Simulation summary

r2SCAN gives an O atom (bonded to 2 Ga and 1 Zn; to 2 Ga and 2 Zn without the defect; 3.58 Å from the defect) at an O vacancy (charge +2; the missing O was bonded to 1 In, 1 Ga and 1 Zn; nearest metals Zn at 2.1 Å, In at 2.5 Å, Ga at 3.0 Å, Ga at 3.1 Å and Ga at 3.5 Å) in a-InGaZnO4 obtained at a quenching rate of 270 K ps⁻¹ (remark: such values missed their lab check; a learned potential made the glass) a C_Q(¹⁷O) of -3.17 MHz and an electric field gradient asymmetry parameter of 0.85.